DFT results

Ti at the coincidence interface of Ir(111) with bcc Ta(110), one solute atom per 0.77 nm², matched at 6:5 surface cells, rotated by 19.5°, Ta strained by 0.8% and -1.3% by DFT (r2SCAN) (remark: not checked against measurements; an idealized interface, with no sites tried inside the Ta; the conductor would break within itself first) -> segregation energy E_seg^surf for the Ta free surface exposed by fracture, measured from a substitutional bulk Ir site (< 0 if bound) 3.28 eV
Ir (fcc) sigma-3 (112)[1-10] symmetric tilt grain boundary containing Nb, one solute per 0.72 nm² of boundary area by DFT (r2SCAN) (remark: not checked against measurements) -> E(solute at its as-cleaved free-surface site) − E(solute on a substitutional site in bulk Ir) 0.13 eV